Calculated properties

- CaCuAs2 [Pnma]: r2SCAN DOS(E_F) 0.50 per eV per atom
- NiRhGe [Pnma]: r2SCAN DOS(E_F) 0.67 per eV per atom
- MnZn8 [I4/mmm]: r2SCAN DOS(E_F) 0.29 per eV per atom
- SrCu3Ge [P4/nmm, tetragonal]: r2SCAN DOS(E_F) 0.49 per eV per atom
- Ag2Zn2Sn [P4/mbm, tetragonal]: r2SCAN DOS(E_F) 0.32 per eV per atom
- SrMgIn2Al [I-4m2]: r2SCAN DOS(E_F) 0.23 per eV per atom
- Zr3Ga [Pm-3n]: r2SCAN DOS(E_F) 0.99 per eV per atom
- Y5SnSe5 [C2/m, monoclinic]: r2SCAN+rVV10 DOS(E_F) 0.20 per eV per atom
- VCoNi14 [Amm2, orthorhombic]: r2SCAN DOS(E_F) 1.13 per eV per atom
- LaYFe2Ge4 [Pm]: r2SCAN DOS(E_F) 0.39 per eV per atom
- HfAgAu6 [C2/m]: r2SCAN DOS(E_F) 0.36 per eV per atom
- Ca3Ag5F12 [P-62m]: r2SCAN DOS(E_F) 0.22 per eV per atom
- Sc2Fe3Cu [P63/mmc, hexagonal]: r2SCAN DOS(E_F) 0.70 per eV per atom
- Ba2MgAg3As4 [P-4m2]: r2SCAN DOS(E_F) 0.16 per eV per atom
- Ti6PtSn [Pm-3, cubic]: r2SCAN DOS(E_F) 1.00 per eV per atom
- CoPdAs4 [P2/m, monoclinic]: r2SCAN DOS(E_F) 0.21 per eV per atom
- Y4Ni3Zn [Pmm2, orthorhombic]: r2SCAN DOS(E_F) 0.68 per eV per atom
- Ca2Pt3GaGe4 [P-4m2, tetragonal]: r2SCAN DOS(E_F) 0.39 per eV per atom
- La3CoCu [P-1, triclinic]: r2SCAN DOS(E_F) 0.89 per eV per atom
- CaGa2Sb2 [R-3m, rhombohedral]: r2SCAN+rVV10 DOS(E_F) 0.037 per eV per atom
- Mn3Pd2Au4 [P-1, triclinic]: r2SCAN DOS(E_F) 0.31 per eV per atom
- Ca3MgCu3 [P21/m, monoclinic]: r2SCAN DOS(E_F) 0.55 per eV per atom
- YHfZr2P4 [P2/m]: r2SCAN DOS(E_F) 0.40 per eV per atom
- HfZrCoSi2 [C2/m, monoclinic]: r2SCAN DOS(E_F) 0.36 per eV per atom
- Mg3IrAg2 [Cmmm, orthorhombic]: r2SCAN DOS(E_F) 0.32 per eV per atom
- Zn5Al4 [I4/mmm, tetragonal]: r2SCAN DOS(E_F) 0.28 per eV per atom
- CoSi4 [P3121, trigonal]: r2SCAN DOS(E_F) 0.29 per eV per atom
- Cs3Ac2PaTe6 [C2/m, monoclinic]: r2SCAN+rVV10 DOS(E_F) 0.50 per eV per atom
- Sc3Hf2Zr3 [Immm, orthorhombic]: r2SCAN DOS(E_F) 1.50 per eV per atom
- SrCaSi [P-62m, hexagonal]: r2SCAN DOS(E_F) 0.006 per eV per atom
- ScPd3Au3 [R-3, rhombohedral]: r2SCAN DOS(E_F) 0.46 per eV per atom
- Mn23B2C4 [Imm2, orthorhombic]: r2SCAN DOS(E_F) 0.60 per eV per atom